| formula | system | functional | remark | result |
|---|---|---|---|---|
| mono-H-terminated diamond(111) (one H per top C) | etch step (*C)3CH + O(g) → (*C)3C• + OH(g) (O• taking H), surface unit cell of 0.88 nm² | rev-vdW-DF2//r2SCAN+rVV10 | not checked against measurements; other bonds change too | E_rxn, isolated reactants to isolated products -0.29 eV; energy of the adsorbed products relative to the separated reactants, before desorption -4.70 eV; energy change on desorption of the gaseous product 4.40 eV |
| PH* dissociation to H* and P* on the Al/Ru-terminated RuAl(110) surface | - | RPBE//rev-vdW-DF2 | not checked against measurements | reaction energy relative to isolated adsorbed species, without coadsorbate interactions -0.86 eV |
| Al(acac)(CH3)(ads) → Al(CH3)(ads) + acac(ads) on Rh(100) | acac: acetylacetonate | RPBE//rev-vdW-DF2 | this method puts whole depositions too far uphill | reaction energy relative to isolated adsorbed species, without coadsorbate interactions 0.39 eV |
| the reaction Ti(CH3)Cl* → TiCl* + CH3* on Si/Ti-terminated C54-TiSi2(131) (axes a < b < c) | - | r2SCAN+rVV10//rev-vdW-DF2 | this method puts whole depositions too far uphill | reaction energy relative to isolated adsorbed species, without coadsorbate interactions 0.85 eV |
| reaction Zr(N(CH3)2)4* → Zr(N(CH3)2)3* + N(CH3)2* on Al-terminated D023-ZrAl3(110) | - | optB88-vdW//rev-vdW-DF2 | this method puts whole depositions too far uphill | reaction energy relative to isolated adsorbed species, without coadsorbate interactions -1.04 eV |
| F-covered Ti(0001) (3.4 F atoms per nm² on the terrace) | etch step *TiF + *F → TiF2(g) (the Ti is an adatom, and takes F from the terrace), surface unit cell of 1.19 nm² | RPBE//r2SCAN+rVV10 | not checked against measurements; its electronic state is in doubt; r2SCAN+rVV10's magnetism here may be an artefact; the open-shell product is less sure | reaction energy including product desorption 3.21 eV; energy change on desorption of the gaseous product 3.02 eV; negative of the adsorption energy of the gaseous product in its most stable adsorbed form found 3.26 eV |
| SiN(CH3)2* dissociation to N(CH3)2* and Si* on CoSi2(110) with mixed Co/Si termination | - | RPBE//rev-vdW-DF2 | not checked against measurements | reaction energy relative to isolated adsorbed species, without coadsorbate interactions 0.49 eV |
| hydroxylated monoclinic HfO2(-111), with 2.3 terminal OH, 2.3 bridging OH and 2.3 H2O per nm² | reaction O-H* + WF6 → O-WF5* + HF (first ligand exchange), 1.31 nm² cell | HSE06-D3(BJ)//r2SCAN+rVV10 | not checked against measurements | ΔE_rxn (separated reactants → separated products, best site found) -1.59 eV |
| fragmentation of adsorbed CH2CCHC into CH2C and CHC adspecies on Al-terminated Ni2Al3(10-11) | - | optB88-vdW//rev-vdW-DF2 | not checked against measurements | reaction energy relative to isolated adsorbed species, without coadsorbate interactions 0.10 eV |
| amorphous Ga2O3 | reaction Ga-O + NH3 → Ga-NH2 + H-O of one molecule with one Ga-O bond, at one 1.88 Å bond picked as typical, with the attacked Ga bonded to 4 O, and the leaving O to 3 Ga at angles of 123° and 136° to the bond | r2SCAN on r2SCAN+rVV10 geometries | the same calculation in r2SCAN+rVV10 missed its lab check on reaction energies; a learned potential made the glass; other bonds change too; the search is unsure in glasses with a metal; the attacked bond doesn't fully break | energy of the product minus that of the free molecule plus the empty glass 0.72 eV |
| surface reaction SiH3N(CH3)2_ads → N(CH3)2_ads + SiH3_ads over Mo(111) | - | optB88-vdW//rev-vdW-DF2 | not checked against measurements | reaction energy relative to isolated adsorbed species, without coadsorbate interactions -1.24 eV |
| elementary step CpH* → (Cp)* + H* over Ir(100) | - | RPBE//rev-vdW-DF2 | not checked against measurements | reaction energy relative to isolated adsorbed species, without coadsorbate interactions -0.61 eV |
| bare Ge(100) surface with buckled (asymmetric) dimers ordered p(2×2) | reaction Si2Cl6 → SiCl3* + SiCl3* (dissociative adsorption; SiCl3 = trichlorosilyl), surface cell area 1.28 nm² | r2SCAN+rVV10 | not checked against measurements | reaction energy relative to the separated reactants -2.43 eV |
| α-cristobalite SiO2(101) surface with a single-silanol density of 4.9 nm⁻² | reaction O-Zr(NEtMe)3* + O3 → O-Zr(NEtMe)2(NMeCHMe-OOOH)* (oxidant's insertion; following O-H* + Zr(NEtMe)4 → O-Zr(NEtMe)3* + HNEtMe; the grafted Zr is bonded to one O and one OH of the surface), surface cell area 1.63 nm² | HSE06-D3(BJ)//r2SCAN+rVV10 | not checked against measurements | reaction energy relative to the separated reactants -2.33 eV |
| bare β-Si3N4(10-10) | etch step F2(g) → 2 F (each on 1 Si), with the surface's N-Si and N-Si and N-Si parted (F2 breaking its F-F bond), 1.32 nm² cell | rev-vdW-DF2//r2SCAN+rVV10 | not checked against measurements | reaction energy from separated reactants to product -10.92 eV |
| CF* → C* + F* on N-precovered Ru(0001) (5.9 N atoms/nm²) | 1.02 nm² surface supercell | optB88-vdW//rev-vdW-DF2 | not checked against measurements | reaction energy relative to isolated adsorbed species, without coadsorbate interactions 0.42 eV |